We ran PET-OMat-S (machine-learned potential) on InAlS2 (Pnma) and found that its cell volume per atom is 25.3 Å3/atom.